We ran r2SCAN+rVV10 on C15H17AgN2O2S (P-1) and found that its elastic constant (C45) is -0.5 GPa, its elastic constant (C46) is -2.2 GPa and its elastic constant (C56) is 4.1 GPa.

When GeMnSc (P4/nmm) is calculated with r²SCAN, the elastic constant (C11) is 147 GPa, the elastic constant (C12) is 66.5 GPa, the elastic constant (C13) is 48.2 GPa, the elastic constant (C33) is 175 GPa, the elastic constant (C44) is 65.0 GPa and the elastic constant (C66) is 92.2 GPa.

When CaBi7Ti6O24 (P1) is calculated with r²SCAN, the elastic constant (C45) is -0.7 GPa, the elastic constant (C46) is -0.3 GPa and the elastic constant (C56) is -3.7 GPa.

We ran r²SCAN on Ba4ScRu3O12 (R-3m) and found that its elastic constant (C11) is 205 GPa, its elastic constant (C12) is 85.8 GPa, its elastic constant (C13) is 76.0 GPa, its elastic constant (C33) is 236 GPa, its elastic constant (C44) is 30.0 GPa and its elastic constant (C14) is -1.7 GPa.

When BaGa2O3S (Imm2) is calculated with r²SCAN, the elastic constant (C44) is 35.5 GPa, the elastic constant (C55) is 39.3 GPa and the elastic constant (C66) is 25.6 GPa.

When Hg3Rb2Se4 (Ibam) is calculated with r2SCAN+rVV10, the elastic constant (C11) is 35.1 GPa, the elastic constant (C12) is 22.2 GPa, the elastic constant (C13) is 15.2 GPa, the elastic constant (C22) is 39.9 GPa, the elastic constant (C23) is 19.4 GPa and the elastic constant (C33) is 42.9 GPa.

When Ag4Ga2MgZn2 (C2/m) is calculated with r²SCAN, the elastic constant (C44) is 25.7 GPa, the elastic constant (C55) is 24.3 GPa, the elastic constant (C66) is 35.9 GPa, the elastic constant (C15) is -0.7 GPa, the elastic constant (C25) is -3.6 GPa and the elastic constant (C35) is -3.6 GPa.

When Sc3RhIr2Sn3 (P-62m) is calculated with r²SCAN, the elastic constant (C11) is 242 GPa, the elastic constant (C12) is 114 GPa, the elastic constant (C13) is 113 GPa, the elastic constant (C33) is 134 GPa and the elastic constant (C44) is 78.2 GPa.

When BaMnSe4Sn2 (Cmcm) is calculated with r2SCAN+rVV10, the elastic constant (C44) is 3.3 GPa, the elastic constant (C55) is 20.8 GPa and the elastic constant (C66) is 34.2 GPa.

When Mg3Pd12Sc (P4/mmm) is calculated with r²SCAN, the elastic constant (C11) is 178 GPa, the elastic constant (C12) is 129 GPa, the elastic constant (C13) is 133 GPa, the elastic constant (C33) is 174 GPa, the elastic constant (C44) is 71.8 GPa and the elastic constant (C66) is 70.2 GPa.

When Br8H2PuTl (P-1) is calculated with r2SCAN+rVV10, the elastic constant (C24) is 1.9 GPa, the elastic constant (C25) is 0.6 GPa, the elastic constant (C26) is -0.1 GPa, the elastic constant (C34) is -1.9 GPa, the elastic constant (C35) is -1.4 GPa and the elastic constant (C36) is 0.2 GPa.

We ran r2SCAN+rVV10 on SSe (C2) and found that its elastic constant (C44) is 13.5 GPa, its elastic constant (C55) is 4.2 GPa, its elastic constant (C66) is 4.2 GPa, its elastic constant (C15) is 0.2 GPa, its elastic constant (C25) is 0.7 GPa and its elastic constant (C35) is -0.7 GPa.

When BaF7GaMn (C2/c) is calculated with r2SCAN+U, the elastic constant (C44) is 25.7 GPa, the elastic constant (C55) is 28.0 GPa, the elastic constant (C66) is 26.2 GPa, the elastic constant (C15) is -6.9 GPa, the elastic constant (C25) is -1.2 GPa and the elastic constant (C35) is 4.3 GPa.

When MgMo2Rh3 (P4/mmm) is calculated with r²SCAN, the elastic constant (C11) is 421 GPa, the elastic constant (C12) is 85.3 GPa, the elastic constant (C13) is 146 GPa, the elastic constant (C33) is 273 GPa, the elastic constant (C44) is 135 GPa and the elastic constant (C66) is 71.3 GPa.

We ran r²SCAN on LaOTeSe2 (P4/nmm) and found that its elastic constant (C11) is 122 GPa, its elastic constant (C12) is 70.9 GPa, its elastic constant (C13) is 29.5 GPa, its elastic constant (C33) is 92.4 GPa, its elastic constant (C44) is 19.2 GPa and its elastic constant (C66) is 51.9 GPa.

We ran r2SCAN+U on Mg2NiO6Sb (P2_1/m) and found that its elastic constant (C46) is -10.2 GPa.